DFT results

crystal, case, theory, remark, result
three-N-backbonded Ga dangling bond plus NH₂ near the interface between SiO₂ and the polar faces of GaN, "at a depth of 0.6 Å in GaN, measured from interface 1 between its Ga face (0001) and SiO₂", DFT-HSE06, "one site in one model; the site was built around H, so may be tight; a lower structure may be missing; the passivant also bonds to other atoms; its depth differs with its charge; not checked against measurements", "passivation reaction energy (negative = exothermic) with N₂ and H₂ molecules as reservoirs, E_F at mid-gap of GaN -0.92 eV; ΔE_r of passivation by NH₃ releasing 1/2 H₂ (ΔE_r < 0 exothermic), E_F = midgap of GaN 0.19 eV"
"Si dangling bond (backed by one Ge, one O and one Si) with added NH2 near the interface of HfO2/SiO2 on Si0.5Ge0.5(001) strained to Si", "0.6 Å into the Si₀.₅Ge₀.₅ from interface 1, its upper (001) face against SiO₂", DFT-r2SCAN, "one site in one model; the site was built around H, so may be tight; a lower structure may be missing; not checked against measurements", "passivation reaction energy (negative = exothermic) with N₂ and H₂ molecules as reservoirs, E_F at mid-gap of Si₀.₅Ge₀.₅ -2.47 eV; ΔE_r of passivation by NH₃ releasing 1/2 H₂ (ΔE_r < 0 exothermic), E_F = midgap of Si₀.₅Ge₀.₅ -1.48 eV"